Calculated properties

Within HSE12s, Nb2TiV in F-43m is found to have a calculated band-gap energy of 0.0 eV.
Within TASK, Pb2Cd2S3Se in R-3m is found to have a mh* (harmonic average over directions) of 0.533 m₀.
Within r2SCAN0, AlAs2In2Sb in I-4m2 (pressure: 6 GPa) is found to have a calculated minimum direct band gap of 2.113 eV.
Within DFT (r2SCAN), Mg8SSeTe6 in Pm ([010] axis strained uniaxially by -1%) is found to have a calculated band-gap energy of 3.0 eV.
Within DFT (LDA), Br2CdGeO2Sn in Cm (remark: doubtful: the cell and its end members may not have kept one structure) is found to have an energy of mixing ΔE_mix (reference states: CdSn2O2Br2 and CdGe2O2Br2, both in space group C2/m) of 3.226 meV per atom.
CuHfInSe3 in Cmcm was studied in DFT (PBEsol), where its formation energy equals -0.8 eV atom⁻¹.
Within r2SCAN+D3(BJ), Hf3Pd2Zn in P4mm is found to have a density of states within about 0.2 eV of the Fermi energy of 0.749 states/eV per atom.
Within BEEF-vdW, Sc2ZnZr3 in P4/mmm (remark: without LO-TO splitting) is found to have a top zone-centre optical mode of 187 cm^-1.
HfN2Zn in I4_1/amd was studied in PET-OMat-S (machine-learned potential), where its elastic modulus C44 equals 103.0 GPa, its νH equals 0.285, its aggregate compressional wave velocity VP equals 5.547 km s⁻¹, its transverse sound velocity vt of the polycrystalline aggregate equals 3.040 km s⁻¹ and its Debye temperature from elastic constants equals 445.8 K.
Within hybrid DFT (HSE06), IrKS2 in P-3m1 (remark: without LO-TO splitting) is found to have a top zone-centre optical mode of 350 cm^-1.
Y2IrSi in Amm2 was studied in RPA@r2SCAN, where its formation energy equals -0.9 eV atom⁻¹.
Within DFT (PBEsol), TeTi5 in Cmmm is found to have a formation energy of -0.2 eV atom⁻¹.